Compound & System & Theory & Remark & Result \\
\hline
amorphous Si3N4 (NH2: 4.3 nm⁻², NH: 4.3 nm⁻²) & N atom (bonded to 2 C and Hf, and to Si of the surface) of intact adsorbed Hf(NMe2)4, adsorbed at an areal density of 0.86/nm² & HSE06 ΔSCF on r2SCAN+rVV10 geometries & its lab check passed, but had no case like this; one small patch, and a learned potential made the glass; the surface is metastable, as it has a lower form; a bond of the surface opens & EB(N 1s) (adsorbate-free surface E_vac = 0, calibrated to one experimental line) 403.67 eV; N 1s CLS relative to the substrate component 2.60 eV \\
α-cristobalite SiO2(101) with 4.9 single silanols per nm² & N atom (in C9H16HfN2; bonded to 2 C and Hf; accepting an H bond from O) of the adsorbed product of the step O-Hf(C5H5)(NMe2)2* + H → O-Hf(C5H5)(NMe2)(NMeCH2)* + H2 (earlier: HfCp(NMe2)3 binds at O-H and loses NMe2 as HNMe2), coverage 0.61 per nm² & r2SCAN ΔSCF on r2SCAN+rVV10 geometries & its lab check passed, but had no case like this; the product may have lower forms & EB(N 1s) (adsorbate-free surface E_vac = 0, calibrated to one experimental line) 403.51 eV \\